## RbMgPuBr6 (space group P-31c, No. 163)
r2SCAN+U results
site moments (Pu): 4.81 μB

## ordered K1.5Li0.5USe3 (space group C2/m, No. 12)
r2SCAN+rVV10 results
site moments (U): 2.04 μB

## Sr2VF6 (space group P21/c, No. 14)
r2SCAN+U results
site moments (V): 2.21 μB

## BaMnBr6 (space group C2/c)
r2SCAN+U+rVV10 results
site moments (Mn): 3.58 μB

## Sr5BiNi2O10 (space group I4/mmm, No. 139)
r2SCAN+U results
site moments (Ni): 1.04 μB

## VWMn2 (space group P4/mmm, No. 123)
r2SCAN results
site moments (V): -1.79 μB
site moments (W): -0.61 μB
site moments (Mn): 2.40 μB

## LuUF6 (space group Fm-3m, No. 225)
r2SCAN+U results
site moments (U): 2.50 μB

## RbLiCrCl6 (space group C2, No. 5)
r2SCAN+U+rVV10 results
site moments (Cr): 2.21 μB

## CH4EuNaO7P2 (space group P21/c, No. 14)
r2SCAN+rVV10 results
site moments (Eu): 5.95 μB

## YTiGa (space group P4/nmm, No. 129)
r2SCAN results
site moments (Y): 0.23 μB
site moments (Ti): 1.14 μB
site moments (Ga): -0.07 μB

## Sc7Mg2Co2 (space group Imm2, No. 44)
r2SCAN results
site moments (Co): 0.90 μB

## Fe5CoGa2 (space group Pbam)
r2SCAN results
site moments (Co): 1.78 μB
site moments (Ga): -0.15 μB

## Na2MgUSe4 (space group P2/m)
r2SCAN+rVV10 results
site moments (U): 1.99 μB

## Ni3VS4 (space group P-43m, No. 215)
r2SCAN results
site moments (Ni): 0.77 μB
site moments (V): -0.03 μB
site moments (S): 0.10 μB

## ZnMnScS4 (space group Imma, No. 74)
r2SCAN results
site moments (Mn): 3.77 μB

## Fe7Ni (space group I4/mmm, No. 139)
r2SCAN results
site moments (Ni): 1.08 μB

## Ni3Pd3Pt (space group R-3, No. 148)
r2SCAN results
site moments (Ni): 1.03 μB
site moments (Pd): 0.27 μB
site moments (Pt): 0.37 μB

## pyrochlore Mn2In2O7
r2SCAN+U results
site moments (Mn): 2.68 μB

## KLi2NpBr6 (space group R3, No. 146)
r2SCAN+rVV10 results
site moments (Np): 3.77 μB

## VMoZn4 (space group F-43m, No. 216)
r2SCAN results
site moments (V): -1.75 μB
site moments (Mo): 1.53 μB

## Y2ScAuC (space group P4/mmm, No. 123)
r2SCAN results
site moments (Sc): 0.03 μB

## C13H8CuN4O6 (space group P-1, No. 2)
r2SCAN+rVV10 results
site moments (Cu): 0.67 μB

## KHg(SO4)2 (space group P-3)
r2SCAN results
site moments (Hg): 0.11 μB

## TiMn2Pt9 (space group P4/mmm)
r2SCAN results
site moments (Ti): -0.06 μB
site moments (Mn): 4.10 μB